Simulation summary

Pd4GeSe8 (space group I-4m2), neutral Ge-on-Se antisite (3-fold site), 26-atom cell; DFT (r2SCAN); density of states within about 0.4 eV of the Fermi level 0.458 states/eV per atom
MgSO4 (110) (space group I4_1/amd), 4.7 Å film; DFT-PBEsol; electron affinity 2.93 eV
FrCs3CuBr3 (space group Amm2); hybrid DFT (HSE06); electron effective mass 0.56 electron masses
Ag7Cu3 (010) (space group Amm2), 4.0 Å film; DFT (r2SCAN); work function 4.47 eV
CoNi2Ga6 (10-10) (space group P-3m1), 3.5 Å film; DFT (r2SCAN); density of states within about 0.2 eV of the Fermi level 0.509 states/eV per atom
Rb2Cu2TiS4 (space group P42/mcm), V substituting for Ti, 1 in 4; DFT (r2SCAN); lattice constant a 5.585 Å; lattice constant c 13.27 Å; mean distance from the doped site to its 4 nearest neighbours 2.242 Å; change in volume per atom -0.385 %
Nb3CrAl2C2 (space group P3m1), neutral aluminum on the niobium site (Al_Nb) (site 3 of 3), 32-atom cell, from the pure elements; DFT (r2SCAN); formation energy 1.55 eV
ordered In0.125Ga0.875P0.625As0.375 (space group Pm), neutral arsenic on the phosphorus site (As_P) (site 3 of 5), 32-atom cell, from the pure elements; DFT-PBEsol; formation energy 0.16 eV